ScMgPt₆ intermetallic (P4/mmm, tetragonal) was studied in r2SCAN, where its ΔH_f equals -0.88 eV/atom.

CaRh₃ZnGa intermetallic (P6̄m2, hexagonal) was studied in r2SCAN, where its ΔH_f equals -0.55 eV/atom.

GeO (Pmn21) was studied in r²SCAN+rVV10, where its ΔH_f equals -1.22 eV/atom. Experiment gives GeO (phase not stated) a formation enthalpy of -248.9 kJ/mol (anhydrous black form).

the potassium sodium bismuth oxide K₂NaBiO₄ (I4̄, tetragonal) was studied in r2SCAN, where its ΔH_f equals -1.40 eV/atom.

the neodymium nickel arsenide NdNi₂As₂ (I4/mmm, tetragonal) was studied in r2SCAN, where its ΔH_f equals -0.86 eV/atom.

the rubidium lithium plutonium chloride RbLiPuCl₅ (C2/c, monoclinic) was studied in r²SCAN+rVV10, where its ΔH_f equals -2.33 eV/atom.

C₁₃H₂₄ClNO (P1̄, triclinic) was studied in r²SCAN+rVV10, where its ΔH_f equals -0.22 eV/atom.

Cu₅AuZnGa₂ intermetallic (Cmc2₁, orthorhombic) was studied in r2SCAN, where its ΔH_f equals -0.06 eV/atom.

Nb3Se5 (P1) was studied in r2SCAN, where its ΔH_f equals -1.02 eV/atom.

Within r²SCAN+rVV10, C₈H₁₆HgMnN₁₂S₈ (I4̄, tetragonal) is found to have a ΔH_f of -0.18 eV/atom.

the thallium yttrium plutonium telluride Tl₄Y₃PuTe₈ (R3̄m, rhombohedral) was studied in r²SCAN+rVV10, where its ΔH_f equals -1.20 eV/atom.

Within r2SCAN, ordered Ba₀.₇₅Sr₀.₂₅Zn₂ (P3m1, trigonal) is found to have a ΔH_f of -0.18 eV/atom.

Within r2SCAN, Pt2ZrGa (Fm-3m) is found to have a ΔH_f of -0.90 eV/atom.

BaUTeO₆ (P3̄1c, trigonal) was studied in r2SCAN, where its ΔH_f equals -2.51 eV/atom.

AuIr(SO₄)₂ (C2/m, monoclinic) was studied in r2SCAN, where its ΔH_f equals -0.94 eV/atom.

Within r2SCAN, ScZr₃C₂S₂ (P3m1, trigonal) is found to have a ΔH_f of -1.54 eV/atom.

Ca₂PtSn₃ intermetallic (Cm, monoclinic) was studied in r2SCAN, where its ΔH_f equals -0.71 eV/atom.

YHfZn₂ intermetallic (P4/mmm, tetragonal) was studied in r2SCAN, where its ΔH_f equals -0.28 eV/atom.

Pr₄Si₂O₇Se₃ (I4₁/amd, tetragonal) was studied in r2SCAN, where its ΔH_f equals -3.08 eV/atom.

NiPd₂Bi₄ intermetallic (C2/m, monoclinic) was studied in r2SCAN, where its ΔH_f equals -0.15 eV/atom.

Within r2SCAN, ZrCu3Zn2 (P63/mmc) is found to have a ΔH_f of -0.17 eV/atom.

Rh2SbTe3 (Pm) was studied in r2SCAN, where its ΔH_f equals -0.49 eV/atom.

the yttrium rhenium oxide Y₂ReO₅ (I4/m, tetragonal) was studied in r2SCAN, where its ΔH_f equals -3.07 eV/atom.

ZnFeSiO₄ (Cmcm, orthorhombic) was studied in r²SCAN+U, where its ΔH_f equals -2.24 eV/atom.

the zirconium iridium carbide Zr₃IrC (Cmcm, orthorhombic) was studied in r2SCAN, where its ΔH_f equals -0.84 eV/atom.

Within r2SCAN, Ti₄TaBi₂ intermetallic (I4/mcm, tetragonal) is found to have a ΔH_f of -0.08 eV/atom.

Within r2SCAN, KAgCO₃ (Pcca, orthorhombic) is found to have a ΔH_f of -1.42 eV/atom.

Within r2SCAN, GdCuOS (P4/nmm, tetragonal) is found to have a ΔH_f of -2.21 eV/atom.

Within r2SCAN, the silver gold germanide Ag₂Au₅Ge₂ (P1̄, triclinic) is found to have a ΔH_f of 0.07 eV/atom.

Within r²SCAN+rVV10, the sodium beryllium bromide Na₂BeBr₄ (Pnma, orthorhombic) is found to have a ΔH_f of -1.52 eV/atom.

Within r2SCAN, CoNiZnSn intermetallic (F4̄3m, cubic) is found to have a ΔH_f of -0.05 eV/atom.

SrCu₂Al₃ intermetallic (Cmcm, orthorhombic) was studied in r2SCAN, where its ΔH_f equals -0.34 eV/atom.